Within LAK on r2SCAN geometries, a Zn atom (neighbours O at 1.87, 2.02, 2.08 and 2.20 Å; H at 1.69 Å; nearest metal In at 2.90 Å; 1.69 Å from the defect) at interstitial H (charge 0; as H on metal; nearest metals Zn at 1.7 Å, In at 2.4 Å, Zn at 2.7 Å, Zn at 3.0 Å and Zn at 3.8 Å) in amorphous InGaZnO4 of low density (5.53 g/cm³) (remark: a learned potential made the glass; the structure isn't a minimum in HSE06; the isotropic part lacks core polarization; this form is never the stable one in HSE06) is found to have a ⁶⁷Zn Fermi contact coupling constant of -65.7 MHz, a ⁶⁷Zn hyperfine principal value (smallest in magnitude) of -40.3 MHz, a ⁶⁷Zn hyperfine principal value (intermediate in magnitude) of -68.5 MHz and a zinc-67 principal hyperfine parameter A of largest magnitude of -88.4 MHz.
Within HSE06 on r2SCAN geometries, a Zn atom (neighbours O at 1.90, 1.97 and 1.99 Å; nearest metal Zn at 2.90 Å; 1.99 Å from the defect) with the most spin in its sphere at an O vacancy (charge +1; the missing O was bonded to 4 Zn; nearest metals Zn at 2.0 Å, Zn at 2.0 Å, Zn at 2.1 Å, Zn at 2.2 Å and Zn at 2.8 Å) in amorphous Ga-Zn oxide (Ga:Zn = 1:5) (remark: not checked against measurements; a learned potential made the glass; it may ionize in a larger cell; the isotropic part lacks core polarization; this form is never the stable one in HSE06) is found to have a ⁶⁷Zn Fermi contact coupling constant of 150 MHz, a ⁶⁷Zn hyperfine principal value (smallest in magnitude) of 144 MHz, a ⁶⁷Zn hyperfine principal value (intermediate in magnitude) of 145 MHz and a zinc-67 principal hyperfine parameter A of largest magnitude of 161 MHz.
A Zn atom (neighbours O at 1.91, 1.94 and 2.08 Å; nearest metal Zn at 3.00 Å; 1.86 Å from the defect) at an O vacancy (charge +1; the missing O was bonded to 1 In, 1 Ga and 2 Zn; nearest metals Zn at 1.8 Å, Zn at 1.9 Å, Ga at 2.3 Å, In at 2.5 Å and Zn at 2.8 Å) in a-In–Ga–Zn–O with cation ratio In:Ga:Zn = 1:3:6 was studied in HSE06 on r2SCAN geometries (remark: not checked against measurements; a learned potential made the glass; the isotropic part lacks core polarization; this form is never the stable one in HSE06), where its ⁶⁷Zn Fermi contact coupling constant equals 245 MHz, its ⁶⁷Zn hyperfine principal value (smallest in magnitude) equals 235 MHz, its ⁶⁷Zn hyperfine principal value (intermediate in magnitude) equals 237 MHz and its zinc-67 principal hyperfine parameter A of largest magnitude equals 263 MHz.
Within r2SCAN meta-GGA, a Zn atom (neighbours O at 1.95, 2.02, 2.06 and 2.08 Å; H at 1.74 Å; nearest metal Ga at 2.79 Å; 1.74 Å from the defect) at interstitial H (charge 0; as H on metal; nearest metals Zn at 1.7 Å, Zn at 1.8 Å, Zn at 2.1 Å, Ga at 3.3 Å and Ga at 3.5 Å) in amorphous gallium zinc oxide with an atomic Ga:Zn ratio of 2:1 (remark: a learned potential made the glass; the isotropic part lacks core polarization; this form is never the stable one in HSE06) is found to have a ⁶⁷Zn Fermi contact coupling constant of -60.5 MHz, a ⁶⁷Zn hyperfine principal value (smallest in magnitude) of -48.2 MHz, a ⁶⁷Zn hyperfine principal value (intermediate in magnitude) of -55.3 MHz and a zinc-67 principal hyperfine parameter A of largest magnitude of -77.9 MHz.
A Zn atom (neighbours O at 1.95, 1.95, 1.97 and 2.02 Å; nearest metal Zn at 2.77 Å; 4.14 Å from the defect) at an O vacancy (charge +1; the missing O was bonded to 1 Ga and 2 Zn; nearest metals Ga at 1.7 Å, Zn at 1.9 Å, Zn at 2.3 Å, Ga at 3.0 Å and Ga at 3.5 Å) in amorphous gallium zinc oxide with an atomic Ga:Zn ratio of 1:2 was studied in r2SCAN meta-GGA (remark: not checked against measurements; a learned potential made the glass; the isotropic part lacks core polarization; this form is never the stable one in HSE06), where its ⁶⁷Zn Fermi contact coupling constant equals 3.9 MHz, its ⁶⁷Zn hyperfine principal value (smallest in magnitude) equals 3.3 MHz, its ⁶⁷Zn hyperfine principal value (intermediate in magnitude) equals 4.0 MHz and its zinc-67 principal hyperfine parameter A of largest magnitude equals 4.4 MHz.
Within r2SCAN meta-GGA, a Zn atom (neighbours O at 1.93, 1.96 and 1.97 Å; nearest metal In at 3.07 Å; 1.89 Å from the defect) at an O vacancy (charge +1; the missing O was bonded to 2 In and 3 Zn; nearest metals Zn at 1.9 Å, In at 2.2 Å, Zn at 2.4 Å, Zn at 2.6 Å and In at 2.6 Å) in amorphous indium zinc oxide with an atomic In:Zn ratio of 1:1 (remark: not checked against measurements; a learned potential made the glass; it may ionize in a larger cell; the isotropic part lacks core polarization; this form is never the stable one in HSE06) is found to have a ⁶⁷Zn Fermi contact coupling constant of 128 MHz, a ⁶⁷Zn hyperfine principal value (smallest in magnitude) of 118 MHz, a ⁶⁷Zn hyperfine principal value (intermediate in magnitude) of 122 MHz and a zinc-67 principal hyperfine parameter A of largest magnitude of 143 MHz.
A Zn atom (neighbours O at 1.93, 1.97, 2.06 and 2.19 Å; H at 1.72 Å; nearest metal Ga at 2.93 Å; 1.72 Å from the defect) at interstitial H (charge 0; as H on metal; nearest metals Zn at 1.7 Å, Ga at 2.3 Å, Ga at 2.6 Å, Ga at 2.9 Å and Ga at 3.0 Å) in a-In–Ga–Zn–O with cation ratio In:Ga:Zn = 1:2:1 was studied in r2SCAN meta-GGA (remark: a learned potential made the glass; the isotropic part lacks core polarization; this form is never the stable one in HSE06), where its ⁶⁷Zn Fermi contact coupling constant equals -44.2 MHz, its ⁶⁷Zn hyperfine principal value (smallest in magnitude) equals -23.6 MHz, its ⁶⁷Zn hyperfine principal value (intermediate in magnitude) equals -48.3 MHz and its zinc-67 principal hyperfine parameter A of largest magnitude equals -60.7 MHz.
The metal with the most spin at interstitial H (charge 0; with a neutral H atom or a hole on O) in a-In–Ga–Zn–O with cation ratio In:Ga:Zn = 1:1:4 was studied in r2SCAN meta-GGA (remark: a learned potential made the glass; the isotropic part lacks core polarization; such forms are almost never the stable ones; most sites ionize in HSE06), where its isotropic ⁶⁷Zn hyperfine coupling (mean over 8 sites where that is Zn) equals -44.0 MHz, its isotropic ⁶⁷Zn hyperfine coupling (lowest of 8 sites where that is Zn) equals -69.0 MHz, its isotropic ⁶⁷Zn hyperfine coupling (highest of 8 sites where that is Zn) equals 7.0 MHz and its scatter (1σ) of the isotropic ⁶⁷Zn hyperfine coupling (over 8 sites where that is Zn) equals 23 MHz.
A Zn atom (neighbours O at 1.88, 1.94 and 2.04 Å; H at 1.68 Å; nearest metal Zn at 2.76 Å; 1.68 Å from the defect) at an O vacancy holding one H (charge 0; as H on metal; the missing O was bonded to 2 Ga and 1 Zn; nearest metals Ga at 1.6 Å, Ga at 2.0 Å, Zn at 2.2 Å, Ga at 3.3 Å and Ga at 3.5 Å) in amorphous gallium zinc oxide with an atomic Ga:Zn ratio of 1:1 was studied in HSE06 on r2SCAN geometries (remark: not checked against measurements; a learned potential made the glass; it may ionize in a larger cell; the isotropic part lacks core polarization; this form is never the stable one in HSE06), where its ⁶⁷Zn Fermi contact coupling constant equals 60.1 MHz, its ⁶⁷Zn hyperfine principal value (smallest in magnitude) equals 55.9 MHz, its ⁶⁷Zn hyperfine principal value (intermediate in magnitude) equals 57.1 MHz and its zinc-67 principal hyperfine parameter A of largest magnitude equals 67.2 MHz.
Within r2SCAN meta-GGA, a Zn atom (neighbours O at 1.93, 1.96, 1.97 and 2.02 Å; nearest metal Zn at 2.97 Å; 2.41 Å from the defect) at interstitial H (charge 0; as H on metal; nearest metals Zn at 1.7 Å, Zn at 1.7 Å, Zn at 2.4 Å, Zn at 2.5 Å and Zn at 2.9 Å) in amorphous indium zinc oxide with an atomic In:Zn ratio of 1:5 (remark: a learned potential made the glass; the structure isn't a minimum in HSE06; the isotropic part lacks core polarization; this form is never the stable one in HSE06) is found to have a ⁶⁷Zn Fermi contact coupling constant of -9.1 MHz, a ⁶⁷Zn hyperfine principal value (smallest in magnitude) of -8.2 MHz, a ⁶⁷Zn hyperfine principal value (intermediate in magnitude) of -8.4 MHz and a zinc-67 principal hyperfine parameter A of largest magnitude of -10.6 MHz.
A Zn atom (neighbours O at 1.90, 2.05 and 2.07 Å; H at 1.74 Å; nearest metal Zn at 2.83 Å; 1.74 Å from the defect) at an O vacancy holding one H (charge 0; as H on metal; the missing O was bonded to 1 In, 1 Ga and 1 Zn; nearest metals Ga at 1.9 Å, In at 2.0 Å, Zn at 2.3 Å, In at 2.8 Å and Ga at 3.0 Å) in amorphous In-Ga-Zn oxide (In:Ga:Zn = 3:2:1) was studied in r2SCAN meta-GGA (remark: not checked against measurements; a learned potential made the glass; it may ionize in a larger cell; the isotropic part lacks core polarization; this form is never the stable one in HSE06), where its ⁶⁷Zn Fermi contact coupling constant equals 35.1 MHz, its ⁶⁷Zn hyperfine principal value (smallest in magnitude) equals 33.3 MHz, its ⁶⁷Zn hyperfine principal value (intermediate in magnitude) equals 33.8 MHz and its zinc-67 principal hyperfine parameter A of largest magnitude equals 38.3 MHz.
Within LAK on r2SCAN geometries, a Zn atom (neighbours O at 1.85, 1.97 and 1.99 Å; nearest metal Zn at 2.85 Å; 2.02 Å from the defect) at an O vacancy (charge +1; the missing O was bonded to 2 In and 2 Zn; nearest metals In at 1.8 Å, Zn at 2.0 Å, In at 2.6 Å, Zn at 3.0 Å and Zn at 3.0 Å) in amorphous indium zinc oxide with an atomic In:Zn ratio of 1:2 (remark: not checked against measurements; a learned potential made the glass; the isotropic part lacks core polarization; this form is never the stable one in HSE06) is found to have a ⁶⁷Zn Fermi contact coupling constant of 85.0 MHz, a ⁶⁷Zn hyperfine principal value (smallest in magnitude) of 77.0 MHz, a ⁶⁷Zn hyperfine principal value (intermediate in magnitude) of 78.0 MHz and a zinc-67 principal hyperfine parameter A of largest magnitude of 101 MHz.